{"compound": "Co3Ni8", "space_group": "C2/m", "method": "PBEsol+DMFT", "maximum long-time d-shell magnetic moment in the paramagnetic phase [μ_B]": 1.165, "instantaneous d-shell moment (maximum over sites) [μ_B]": 1.716, "quasiparticle mass enhancement": 2.415}
{"compound": "(10-11)-oriented Zr5C4 surface", "space_group": "No. 166", "system": "11.5-Å-thick slab", "method": "PET-OMAD-S (machine-learned potential)", "surface energy γ [J/m^2]": 3.02}
{"compound": "Pt2Al3", "space_group": "P-3m1", "system": "Zr substituting for Pt, 1 in 18", "method": "OFR2", "remark": "doubtful: it includes the strain energy of another functional's geometry", "substitution energy E_sub [eV]": 4.45}
{"compound": "Ni2ZrGe2", "space_group": "No. 139", "system": "Zn_Ge center, site fraction 1/10", "method": "GGA-PBEsol", "substitution energy E_sub [eV]": 1.04}
{"compound": "(110)-oriented FeRh2In surface", "space_group": "No. 225", "system": "4.4-Å-thick slab", "method": "vdW-DF-cx", "calculated E_gap [eV]": 0.00}
{"compound": "Hf4SnS3Se7", "space_group": "No. 156", "method": "rVV10", "heat of formation [eV/atom]": -1.18}
{"compound": "Mg2Au9", "space_group": "No. 2", "system": "V_Au (q = 0) center (site 2 of 5), 33-atom host supercell, Mg-rich regime", "method": "BLYP", "remark": "doubtful: it includes the strain energy of another functional's geometry", "E_f [eV]": -0.29}
{"compound": "Hf3SiC", "space_group": "Cmcm", "method": "HSE06", "remark": "doubtful: it includes the strain energy of another functional's geometry", "heat of formation [eV/atom]": -0.88}
{"compound": "LaZrSi", "space_group": "No. 129", "system": "Nb_Zr center, site fraction 1/8", "method": "r²SCAN", "D(E) averaged from about 0.4 eV below to about 0.4 eV above EF [states/eV per atom]": 1.055}
{"compound": "(11-20)-oriented BaPtAl2 surface", "space_group": "No. 160", "system": "6.5-Å-thick slab", "method": "optB88-vdW", "calculated E_gap [eV]": 0.00}
{"compound": "(010)-oriented LaCO surface", "space_group": "No. 12", "system": "7.9-Å-thick slab", "method": "r2SCAN+D4", "ionisation energy [eV]": 4.75}
{"compound": "V2Pt3Pd", "space_group": "No. 65", "method": "HSE06", "remark": "doubtful: it includes the strain energy of another functional's geometry", "heat of formation [eV/atom]": -0.52}
{"compound": "Tl2PbZrS4", "space_group": "C2/c", "system": "neutral Li interstitial, 32-atom cell, from the pure elements", "method": "GGA-PBEsol", "E_f [eV]": -0.07}
{"compound": "Hf4NbC2N3", "space_group": "Cm", "system": "Si substituting for C (site 1 of 2), 1 in 6", "method": "r²SCAN", "D(E) averaged from about 0.4 eV below to about 0.4 eV above EF [states/eV per atom]": 0.275}
{"compound": "Sc3Zr5N8", "space_group": "No. 166", "system": "V_Zr (q = 0) center (site 2 of 3), supercell of 32 atoms", "method": "r²SCAN", "D(E) averaged from about 0.4 eV below to about 0.4 eV above EF [states/eV per atom]": 0.211}
{"compound": "(001)-oriented NiCu surface", "space_group": "No. 12", "system": "11.5-Å-thick slab", "method": "r²SCAN", "remark": "doubtful", "electron work function [eV]": 4.32}